DFT results

## Bi2Se2S (space group Pnma)
r²SCAN+rVV10 results
Vzz at the S nucleus: -7.55 ×10²¹ V/m²
ηQ(S): 0.43
size of the S NMR quadrupolar coupling CQ: 12.7 MHz
position of the highest-frequency peak in the sulfur NQR spectrum: 6.53 MHz

## SnRbFrO3 (space group C2/c)
r²SCAN results
Vzz at the Sn nucleus: 10.3 ×10²¹ V/m²
ηQ(Sn): 0.95

## SnNi6La12 (space group Im-3)
r²SCAN results
Vzz at the La nucleus: -5.44 ×10²¹ V/m²
ηQ(La): 0.70
size of the La NMR quadrupolar coupling CQ: 27.1 MHz
position of the highest-frequency peak in the lanthanum NQR spectrum: 5.50 MHz
Vzz at the Ni nucleus: 6.98 ×10²¹ V/m²
ηQ(Ni): 0.50

## MoNd3O7 (space group P212121)
r²SCAN+U results
Vzz at the Mo nucleus: -3.61 ×10²¹ V/m²
ηQ(Mo): 0.45
size of the Mo NMR quadrupolar coupling CQ: 1.92 MHz
position of the highest-frequency peak in the molybdenum NQR spectrum: 0.556 MHz

## CsF3 (space group R-3m)
r²SCAN results
Vzz at the Cs nucleus: 8.61 ×10²¹ V/m²
ηQ(Cs): 0.00
size of the Cs NMR quadrupolar coupling CQ: 0.714 MHz
position of the highest-frequency peak in the cesium NQR spectrum: 0.153 MHz

## InPd2Sr2 (space group C2/c)
r²SCAN results
Vzz at the Sr nucleus: -5.05 ×10²¹ V/m²
ηQ(Sr): 0.98
size of the Sr NMR quadrupolar coupling CQ: 37.2 MHz
position of the highest-frequency peak in the strontium NQR spectrum: 5.69 MHz
Vzz at the In nucleus: -4.63 ×10²¹ V/m²
ηQ(In): 0.09

## K2SrNiN6O12 (space group Fm-3)
r²SCAN+U results
Vzz at the K nucleus: 0.00 ×10²¹ V/m²
Vzz at the Sr nucleus: 0.00 ×10²¹ V/m²
Vzz at the Ni nucleus: 0.00 ×10²¹ V/m²
Vzz at the N nucleus: -10.1 ×10²¹ V/m²
ηQ(N): 0.31
size of the N NMR quadrupolar coupling CQ: 4.99 MHz

## C16H13BrO2S (space group P-1)
r²SCAN+rVV10 results
Vzz at the S nucleus: -19.4 ×10²¹ V/m²
ηQ(S): 0.21
size of the S NMR quadrupolar coupling CQ: 32.6 MHz
position of the highest-frequency peak in the sulfur NQR spectrum: 16.4 MHz
Vzz at the Br nucleus: 74.0 ×10²¹ V/m²
ηQ(Br): 0.09